Computed values

AlGa₂N₂Sb (P3m1) / r2SCAN meta-GGA / E_f: -0.53 eV atom⁻¹
Ag₂Pt₃Pd₃ (C2/m) / r2SCAN+D3(BJ)-ATM / E_f: -0.05 eV atom⁻¹
IrCdRbCl₆ (P312) / HSE06 hybrid DFT / E_f: -1.22 eV atom⁻¹
Ni₂Al₃ (Cmmm) / HSE06 hybrid DFT / E_f: -0.58 eV atom⁻¹; vs measured: Ni2Al3 (P-3m1): formation enthalpy -67.5 kcal/mol, or -0.585 eV/atom (298 K)
GaFe₂Ge (Fm-3m) / revTPSS / E_f: -0.17 eV atom⁻¹
TaGaO₄ (Pnc2) / MACE-MPA-0 (machine-learned potential) / E_f: -2.58 eV atom⁻¹
NbTiK₂O₆ (Fm-3m) / r2SCAN meta-GGA / E_f: -2.61 eV atom⁻¹
BSi₂As (I-42d) / DFT (PBEsol) / E_f: -0.06 eV atom⁻¹
Cd₃BeS₂Se₂ (R3m) / SG4 (remark: doubtful: it includes the strain energy of another functional's geometry) / E_f: -0.55 eV atom⁻¹
AlIn₃SbPAs₂ (Cm) / DFT-LDA (remark: doubtful: it includes the strain energy of another functional's geometry) / E_f: -0.20 eV atom⁻¹
HgZn₂Rb₃Cs₃Te₃ (Imm2) / r2SCAN+D3(BJ)-ATM (remark: doubtful: it includes the strain energy of another functional's geometry) / E_f: -0.73 eV atom⁻¹
Pb₂MgSSe₂ (Cmc2₁) / rSCAN / E_f: -0.92 eV atom⁻¹